hybrid DFT (HSE06) predicts that Zn2CrS4 (zinc chromium sulfide) (space group P1, No. 1) (remark: not the ground state) has a theoretical electronic band gap of 1.1 eV.
rVV10 predicts that CSe2 (space group P6_3/mmc, No. 194) has a theoretical electronic band gap of 0.0 eV.